## amorphous HfO2 with 6.7 OH per nm², reaction O-H* + SiH3(nBu) → O-SiH2(nBu)* + H2 (SiH3(nBu) = butylsilane), 1.19 nm² cell
HSE06-D3(BJ)//r²SCAN+rVV10 results
remark: r2SCAN+rVV10 missed its lab check on barriers; a lower path may exist; one patch of a glass that a learned potential made
activation barrier from the adsorbed state: 1.24 eV
E$_{TS}$ relative to the separated reactants: 0.19 eV

## (101) face of α-cristobalite (SiO$_2$) bearing 4.9 single silanol groups per square nanometer, reaction O-H* + Ru(PhEt)(Et-chd) → O-Ru(Et-chd)(PhEt·H)* (Ru(PhEt)(Et-chd) = (1-ethyl-1,4-cyclohexadiene)(ethylbenzene)ruthenium), supercell area of 1.63 nm²
HSE06-D3(BJ)//r²SCAN+rVV10 results
remark: r2SCAN+rVV10 missed its lab check on barriers; a lower path may exist
activation barrier from the adsorbed state: 2.03 eV
E$_{TS}$ relative to the separated reactants: 0.96 eV

## pristine TiN(100), reaction LaCp3 → La(C5H5)2* + C5H5* (LaCp3 = tris(cyclopentadienyl)lanthanum), supercell area of 1.16 nm²
rev-vdW-DF2//r²SCAN+rVV10 results
remark: r2SCAN+rVV10 missed its lab check on barriers; crowded by its periodic images; the path was followed in a higher electronic state
activation barrier from the adsorbed state: 0.48 eV
E$_{TS}$ relative to the separated reactants: -0.53 eV

## bare W(110), reaction MoCl5 → MoCl5* (between the inhibitors) at a full inhibitor layer of FC6H4NH2 (bound by FC6H4NH2 → C6H5NF* + ½ H2; 2.7 per nm²), 1.48 nm² cell
r²SCAN+rVV10 results
remark: not checked against measurements; the adsorbed precursor is ionized, so this holds only at about one per cell; the inhibitors move aside, over an unknown barrier; the top may be a constrained point on the way into the layer
activation barrier from the adsorbed state: 1.48 eV

## pristine Cu(111), reaction C2H2N3* + H2O → triazole + OH* at a full inhibitor layer of 1,2,4-triazole (bound by triazole → C2H2N3* + ½ H2; 5.4 per nm²), supercell area of 1.48 nm²
optB88-vdW//r²SCAN+rVV10 results
remark: r2SCAN+rVV10 missed its lab check on layers' densities and losses; from a constrained structure, not a true saddle; includes a rearrangement of the surface; other bonds change too
activation barrier from the adsorbed state: 0.24 eV

## amorphous MoO$_3$ slab with a surface OH density of 4.1 per nm², modeling the native oxide on molybdenum, reaction [C5H4N]H* + HfCl4 → [C5H4N]HfCl3* + HCl at a full inhibitor layer of pyridine (bound by pyridine → C5H4N* + H*; 2.0 per nm²), supercell area of 1.46 nm²
HSE06-D3(BJ)//r²SCAN+rVV10 results
remark: not checked against measurements; from a constrained structure, not a true saddle; its electronic state is in doubt; one patch of a glass that a learned potential made
activation barrier from the adsorbed state: 2.93 eV

## Si(110), with one H on each top Si atom, reaction Si-H* + HfCl4 → Si-HfCl3* + HCl, 1.25 nm² cell
rev-vdW-DF2//r²SCAN+rVV10 results
remark: r2SCAN+rVV10 missed its lab check on barriers
activation barrier from the adsorbed state: 2.06 eV
E$_{TS}$ relative to the separated reactants: 1.71 eV

## amorphous WO3 with 4.1 OH per nm² (a model of tungsten's native oxide), carrying the product of O-H* + Mo(cht)(CO)3 → O-Mo(CO)3(cht·H)*, reaction Mo(CO)3(cht·H)* + H2 → MoH(CO)3* + cht·H2, 1.46 nm² cell
rev-vdW-DF2//r²SCAN+rVV10 results
remark: not checked against measurements; a higher saddle may lie on the way; one patch of a glass that a learned potential made; the precursor's own reaction is doubtful
activation barrier from the adsorbed state: 1.23 eV
E$_{TS}$ relative to the separated reactants: 1.12 eV

## pristine Ru(10$\bar{1}$0), reaction [C6H5N]H* + Hf(NMe2)4 → [C6H5N]Hf(NMe2)3* + HNMe2 (Hf(NMe2)4 = tetrakis(dimethylamido)hafnium) at a full inhibitor layer of aniline (bound by aniline → C6H6N* + ½ H2; 3.3 per nm²), supercell area of 0.92 nm²
optB88-vdW//r²SCAN+rVV10 results
remark: not checked against measurements; crowded by its periodic images; its electronic state is in doubt; r2SCAN+rVV10's magnetism here may be an artefact
activation barrier from the adsorbed state: 1.50 eV

## β-Si3N4(0001) with 6.0 Si-H and 6.0 NH per nm², reaction N-H* + Ru(EtCp)2 → N-Ru(EtCp)* + EtCpH (Ru(EtCp)2 = bis(ethylcyclopentadienyl)ruthenium), 1.50 nm² cell
r²SCAN+rVV10 results
remark: this method missed its lab check on barriers
activation barrier from the adsorbed state: 3.08 eV
E$_{TS}$ relative to the separated reactants: 2.33 eV

## bare cubic-phase TaN(100) with a distortion, reaction Si(nPr)(OMe)3 → C6H15O3Si* + H* (by C-H scission, on the surface's metal atoms; Si(nPr)(OMe)3 = trimethoxy(propyl)silane), supercell area of 1.54 nm²
rev-vdW-DF2//r²SCAN+rVV10 results
remark: r2SCAN+rVV10 missed its lab check on barriers; a structure isn't fully relaxed; its electronic state is in doubt; the ideal slab's distortion is peculiar to this cell
activation barrier from the adsorbed state: 1.24 eV
E$_{TS}$ relative to the separated reactants: -1.57 eV